According to transition-state theory on rev-vdW-DF2//r²SCAN+rVV10, the reaction Mo(CO)6 → Mo(CO)5* + CO at a full inhibitor layer of HCOOH (bound by HCOOH + OH* → CHO2* + H2O; 4.1 per nm²), less one molecule per cell, on amorphous SiO2 with 4.1×10¹⁴ OH/cm² (at a gas pressure of 10 Pa, in a 1.45 nm² simulation cell) (remark: not checked against measurements; one patch of a glass that a learned potential made; the slab has a lower form; with estimated vibrations) has a log10 of the rate constant from the adsorbed state in s⁻¹ at 250 °C of -3.7.